Calculated properties

Calculations on Ba-alloyed rock-salt CaO containing 2 Ba in place of Ca per 16 formula units (one quasi-random cell, stress-free, space group Fmmm) with GGA-PBEsol (remark: not checked against measurements) yield a softest optical mode frequency at Γ (32 atoms per cell, LO-TO splitting not included) of 93 cm^-1 and a maximum optical phonon frequency at Γ (32-atom cell, LO–TO splitting neglected) of 501 cm^-1.
Calculations on (In, Ta) co-doped anatase TiO2 (1 In_Ti + 1 Ta_Ti in 16 f.u.) (cell relaxed to zero stress, most favorable configuration found, in space group Pm) with GGA-PBEsol (remark: not checked against measurements) yield a softest optical mode frequency at Γ (48 atoms per cell, LO-TO splitting not included) of 53 cm^-1 and a maximum optical phonon frequency at Γ (48-atom cell, LO–TO splitting neglected) of 871 cm^-1.
With GGA-PBEsol, we obtain for a (001) superlattice of perovskite CaTiO3 and CaHfO3 (1 and 1 cation planes in turn, stress-free, space group P21) (remark: not checked against measurements) a softest optical mode frequency at Γ (40 atoms per cell, LO-TO splitting not included) of 78 cm^-1 and a maximum optical phonon frequency at Γ (40-atom cell, LO–TO splitting neglected) of 810 cm^-1.
With GGA-PBEsol, we obtain for a perovskite-type SrTiO3/SrSnO3 superlattice with (110) interfaces (layer thicknesses of 1 and 1 cation planes, stress-free P21 structure) (remark: not checked against measurements) a softest optical mode frequency at Γ (40 atoms per cell, LO-TO splitting not included) of 67 cm^-1 and a maximum optical phonon frequency at Γ (40-atom cell, LO–TO splitting neglected) of 780 cm^-1.